Calculated properties

PET-MAD-S 1.6 (machine-learned potential) gives Mg2 O4 Si1 (space group Fddd, orthorhombic) an energy relative to the Fd-3m structure of 29.32 meV/atom.